DFT results

Crystal, Space group, Theory, Result
Pt2PdIn, P4/mmm, r²SCAN, interband ε2 (0.5 eV) 31; interband ε2 (0.75 eV) 32; interband ε2 (1 eV) 29; interband ε2 (1.25 eV) 29; interband ε2 (1.5 eV) 39; interband ε2 (2 eV) 26
Rh4PdPt4, I4/mmm, r²SCAN, nearest neighbours (Pd–Pt) 2.72 Å; nearest neighbours (Rh–Pt) 2.73 Å
Sr2AgGa7, P-4m2, r²SCAN, "electrons per atom (filled shells, Ag 4d) 9.7; band centre from the Fermi level (filled shells, Ag 4d) -5.24 eV; electrons per atom (filled shells, Ga 4s) 1.1; band centre from the Fermi level (filled shells, Ga 4s) -6.56 eV; electrons per atom (filled shells, Ga 4p) 2.4; band centre from the Fermi level (filled shells, Ga 4p) -3.17 eV"
SrCuScSe3, Cmcm, r²SCAN, hole mass (along a) 0.32 m_e; hole mass (along c) 0.98 m_e; hole mass (along b) 1.8 m_e
Ca2Rh3Bi4, Fmmm, r²SCAN, states at Fermi level with spin-orbit coupling 0.43 per eV per atom
Sc2PtAu, Amm2, r²SCAN, states at the Fermi level 0.58 per eV per atom
La2Cu2O2TeSe, P4mm, r²SCAN, quadrupole coupling size (O) 0.299 MHz; highest NQR line (O) 0.082 MHz; field gradient Vzz (Te) 7.66 ×10²¹ V/m²; field gradient's asymmetry (Te) 0.00; field gradient Vzz (Se) -3.28 ×10²¹ V/m²; field gradient's asymmetry (Se) 0.00
La2RhAg, P21/m, r²SCAN, colour CIELAB (L*) 77; colour CIELAB (a*) -1; colour CIELAB (b*) -1; colour CIELAB (C*) 1